| compound | symmetry | case | theory | result |
|---|---|---|---|---|
| Na2HgSnCl6 | R3 | - | DFT-PBEsol | mean electron effective mass 0.71 electron masses |
| CaIn2TiO6 | R3 | pressure: 6 GPa | r2SCAN+D3(BJ) | mean electronic relative permittivity 4.512; long-wavelength refractive index (mean over directions) 2.124; birefringence (extraordinary less ordinary index) -0.084 |